Calculated properties

* (001) Al₂CoHf surface (Cmcm, #63), thickness t = 9.9 Å: PBEsol electronic density of states near the Fermi level (within about 0.2 eV) 0.510 states/eV per atom
* (001) CrHf₂N₃ surface (I4/mmm, #139), thickness t = 19.7 Å: PBEsol electronic density of states near the Fermi level (within about 0.2 eV) 0.358 states/eV per atom, spin polarisation in the vicinity of the Fermi level 6.38 %, largest on-site spin moment 2.335 μ_B
* Ti4ZnInN2 (P-6m2), neutral Ti interstitial, 32-atom cell, from the pure elements: PET-OMat-S (machine-learned potential) E_form 0.92 eV
* SnSr₃Ba₂S₆ (C2, #5): PET-MAD-S 1.6 (machine-learned potential) B_0 45 GPa
* Mn2FeAs (F-43m): PBEsol electronic density of states near the Fermi level (within about 0.4 eV) 0.759 states/eV per atom, spin polarisation in the vicinity of the Fermi level 75.11 %, largest on-site spin moment 2.626 μ_B
* Ni₂HfSi₂ (I4/mmm, #139): rVV10 electronic density of states near the Fermi level (within about 0.4 eV) 0.553 states/eV per atom
* MgRuRhSi (F-43m), Ga substituting for Si, 1 in 8: r²SCAN-L (remark: doubtful: it includes the strain energy of another functional's geometry) ΔE_sub 0.60 eV
* (100) IrBaAs₂ surface (Cmcm, #63), thickness t = 11.5 Å: vdW-DF2 electronic density of states near the Fermi level (within about 0.2 eV) 0.442 states/eV per atom